Calculated properties

| Formula | Space group | System | Functional | Remark | Result | measured |
|---|---|---|---|---|---|---|
| PbCu3(001) surface | Pmmn | - | r2SCAN meta-GGA | - | surface energy 0.45 J/m² | - |
| GeAsTe3 | R-3 | - | r²SCAN+rVV10 | - | binding energy of a hydrogen-like acceptor 4.8 meV; orbital radius of a hydrogen-like acceptor 33.9 Å; binding energy of a hydrogen-like donor 0.9 meV; orbital radius of a hydrogen-like donor 205.2 Å; static permittivity that screens a point charge 42.9 | - |
| Hg3Sb2As4 | C2/c | (110) surface | r²SCAN+rVV10 | - | surface energy 0.53 J/m² | - |
| Ta2SrBa3O9(0001) surface | P-3m1 | on: cation | r2SCAN meta-GGA | with the H2O split | adsorption energy of H2O on a metal or metalloid ion -1.94 eV; adsorption energy of H2O on a metal or metalloid ion less that of NH3 -1.06 eV | - |
| CuK2Sb | Cmcm | - | r²SCAN+rVV10 | - | density 3.44 g/cm³; energy above competing phases 28 meV/atom; cohesive energy 2.58 eV/atom | - |
| Al3PtZr2(10-11) surface | P6_3/mmc | - | r2SCAN meta-GGA | - | surface energy 1.94 J/m² | - |
| Rh2CaSi(110) surface | Pnma | - | r2SCAN meta-GGA | - | work function 3.66 eV | - |
| Ba3O2Br(01-11) surface | P-3m1 | - | r2SCAN meta-GGA | - | surface energy 0.27 J/m² | - |
| MnW2B2(110) surface | P4/mbm | - | r2SCAN meta-GGA | - | surface energy 3.57 J/m² | - |
| Ga4Bi2O9 | Pbam | - | r2SCAN meta-GGA | - | density 7.14 g/cm³; energy above competing phases -21 meV/atom; cohesive energy 4.61 eV/atom | - |
| K2GeF6 | P63mc | - | r2SCAN meta-GGA | - | density 3.38 g/cm³; energy above competing phases -64 meV/atom; cohesive energy 4.20 eV/atom | K2GeF6 (hexagonal): density = 3.32 g/cm³ |
| Ga16Rh7Ti6 | Fm-3m | - | r2SCAN meta-GGA | - | mean energy of a set of vacancies 0.54 eV | - |